Simulation summary

compound	symmetry	case	method	remark	result
Si	-	nearest-neighbor Al_{Si}–B_{Si} pair, charge -1, spin 1/2, about C3v symmetry, nucleus: Si with 4 Si at 2.36 to 2.37 Å, 6.44 Å from the atom with the most spin, mean of 3 alike	r2SCAN on HSE06 geometries	probably depends on the cell's size	net spin on the atom (in its Voronoi cell) 0.011 electrons
zincblende Si₀.₅Ge₀.₅	F4̄3m	nearest-neighbor P_{Si}–Hᵢ pair, an ordered alloy, charge +1, spin 1/2, about C3v symmetry, nucleus: Si with 4 Ge at 2.36 to 2.40 Å, 2.36 Å from the atom with the most spin, mean of 3 alike	r2SCAN on HSE06 geometries	this charge is never the stable one	net spin on the atom (in its Voronoi cell) 0.015 electrons
sinoite (Si₂N₂O)	-	nearest-neighbor V_{N}–Hᵢ pair, charge +1, spin 1/2, about C1 symmetry, nucleus: Si with 1 O at 1.60 Å and 2 N at 1.69 to 1.71 Å, with the most spin	PBEsol on HSE06 geometries	this charge is never the stable one	net spin on the atom (in its Voronoi cell) 0.237 electrons
α-quartz SiO₂	P3₂21	Cuᵢ defect, charge 0, spin 1/2, about C2 symmetry, nucleus: Si with 4 O at 1.64 to 1.71 Å and 1 Cu at 2.33 Å, 2.33 Å from the atom with the most spin	HSE06	this charge is never the stable one	net spin on the atom (in its Voronoi cell) 0.191 electrons; net s spin on the atom (in its PAW sphere) 0.027 electrons; net p spin on the atom (in its PAW sphere) 0.045 electrons; net d spin on the atom (in its PAW sphere) 0.021 electrons
β-Si3N4	P63/m	Zn on Si's site, charge -1, spin 1/2, about Cs symmetry, nucleus: Si with 4 N at 1.65 to 1.77 Å, 3.5 Å from the atom with the most spin, mean of 2 alike	r2SCAN on HSE06 geometries	-	net spin on the atom (in its Voronoi cell) 0.001 electrons
AlN	-	Si_{N} defect, charge 0, spin 1/2, about C1 symmetry, nucleus: Al with 4 N at 1.87 to 1.90 Å, 4.84 Å from the atom with the most spin, mean of 2 alike	r2SCAN on HSE06 geometries	-	net spin on the atom (in its Voronoi cell) 0.006 electrons
4H-SiC	P63mc	interstitial C, 4H polytype, charge 0, spin 1, about Cs symmetry, nucleus: Si with 4 C at 1.78 to 1.88 Å, 1.78 Å from the atom with the most spin, mean of 2 alike	HSE06	-	net spin on the atom (in its Voronoi cell) 0.049 electrons; net s spin on the atom (in its PAW sphere) 0.009 electrons; net p spin on the atom (in its PAW sphere) 0.015 electrons; net d spin on the atom (in its PAW sphere) 0.017 electrons
baddeleyite-type HfO₂	-	nearest-neighbor V_{O}–Hᵢ pair, charge -2, spin 1/2, on the O site with 4 Hf at a mean 2.20 Å, about C1 symmetry, nucleus: Hf with 1 H at 2.05 Å and 6 O at 2.06 to 2.28 Å, 3.22 Å from the atom with the most spin	HSE06	-	net spin on the atom (in its Voronoi cell) 0.107 electrons; net s spin on the atom (in its PAW sphere) 0.001 electrons; net p spin on the atom (in its PAW sphere) 0.002 electrons; net d spin on the atom (in its PAW sphere) 0.072 electrons
HfSiO4	I41/amd	Al on Si's site, charge +1, spin 1, about C2 symmetry, nucleus: Hf with 8 O at 2.05 to 2.29 Å, 2.19 Å from the atom with the most spin, mean of 2 alike	DD-PBE0 on HSE06 geometries	a lower, rearranged state exists	net spin on the atom (in its Voronoi cell) -0.010 electrons